When an Ag atom dissolved interstitially in amorphous Zr$_2$Al$_2$O$_7$ (q = 0, cell-to-cell mean) is calculated with r²SCAN (remark: a learned potential made the glass; charge or spin leaves the guest in some cells), the q$_{Bader}$(Ag) at the starting point of migration is 0.43 e, the total spin magnetic moment at the initial NEB endpoint is 1 μ_B, the distance from Ag to its nearest atom at the start of migration is 2.31 angstrom and the elastic strain energy of the glass network at the start of migration is 1.80 eV. When an added Ag atom in TiB2 (space group P6/mmm) (having taken the site of one B, which it pushed off) is calculated with r²SCAN, the Bader charge on Ag is -0.87 e, the Ag magnetic moment is 0 μ_B, the trace of the relaxation volume tensor is 25.5 Å^3, the d$_{min}$(Ag-B) is 2.00 angstrom and the d$_{min}$(Ag-Ti) is 2.49 angstrom.